Simulation summary

OH- and H-passivated Si(100)-2×1 (one of each per dimer, OH lining one side of the row and H the other), surface O atom (bonded to H and Si, and to Si of the adsorbate; donating an H bond to O; level with the adsorbate-free surface's top heavy atom) beside intact adsorbed SiCl2, areal coverage of 0.85 per square nanometer by r2SCAN+rVV10 (remark: the surface is metastable, as it has a lower form; at best metastable, as a reacted form is lower) -> bond length d(O-H) 0.99 angstrom, bond length d(O-Si) 1.77 angstrom, O–Si bond length to the adsorbate 1.88 angstrom, hydrogen-bond distance from the donated H to the O acceptor 1.80 angstrom
hydroxylated wurtzite ZnO(10-10), with 3.0 terminal OH, 3.0 bridging OH and 3.0 H2O per nm², surface O atom (bonded to H and Zn, and to B of the adsorbate; donating an H bond to O; level with the adsorbate-free surface's top heavy atom) beside the adsorbed product of the step O-H* + BCl3 → O-BCl2* + HCl, coverage 0.75 per nm² by r2SCAN+rVV10 (remark: the product may have lower forms) -> bond length d(O-H) 0.97 angstrom, bond length d(O-Zn) 2.06 angstrom, O–B bond length to the adsorbate 1.48 angstrom, hydrogen-bond distance from the donated H to the O acceptor 2.24 angstrom
Ir(111), with a quarter layer of O in fcc hollows (2×2), surface O atom (bonded to H and Ir, and to Si of the adsorbate; 1.1 Å above the adsorbate-free surface's top heavy atom) beside reacted SiH2(NMe2)2 (split into C4H12N2Si (on Ir and O), H (on O) and H (on Ir)), coverage 0.98 per nm² by r2SCAN+rVV10 (remark: other products may be lower) -> bond length d(O-H) 0.97 angstrom, bond length d(O-Ir) 2.34 angstrom, O–Si bond length to the adsorbate 1.70 angstrom
hydroxylated monoclinic ZrO2(-111), with 4.5 bridging OH per nm², surface O atom (bonded to H and Zr; accepting an H bond from O; 0.8 Å above the adsorbate-free surface's top heavy atom) beside intact adsorbed BuOH, coverage 0.75 per nm² by r2SCAN+rVV10 (remark: a bond of the surface opens) -> bond length d(O-H) 0.96 angstrom, bond length d(O-Zr) 2.13 angstrom, H···acceptor distance of the hydrogen bond accepted from O 1.45 angstrom